[r²SCAN+rVV10] In 6-mer on Si(111) with a complete CH3 termination of one CH3 on every top Si atom, energetically best arrangement flat on the substrate (remark: may include a change of the surface itself): minimum In–In distance within the cluster = 2.83 Å, d_min to surface H = 3.19 Å, total Bader charge of the cluster = 0.12 e, net Hirshfeld spin moment of the cluster = 0.0 Bohr magnetons, adhesion energy from a single-point free-cluster reference at the supported geometry (positive if bound) = 0.83 eV
[r²SCAN+rVV10] a 2-atom In cluster on bare wurtzite ZnO(10-10), lowest heaped or upright form (remark: the heaped form may be barely stable, or a saddle): minimum In–In distance within the cluster = 2.94 Å, d_min to surface O = 2.24 Å, total Bader charge of the cluster = 0.74 e, net Hirshfeld spin moment of the cluster = 0.8 Bohr magnetons, adhesion energy from a single-point free-cluster reference at the supported geometry (positive if bound) = 1.80 eV